Computed values

compound  symmetry  case  method  surface energy γ [J/m2]
Ga4MgSr (11-20)  P-6m2  thickness t = 4.4 Å  PET-OMat-S (machine-learned potential)  0.55
Pt3Rb2S4 (110)  Fmmm  thickness t = 8.3 Å  SevenNet-0 (machine-learned potential)  0.50
FeIr2Rh (100)  I4/mmm  thickness t = 5.7 Å  DFT-r2SCAN  2.90
Mg2Rh2Al  P4/mbm  (100) surface, 12.6 Å film  DFT-r2SCAN  1.92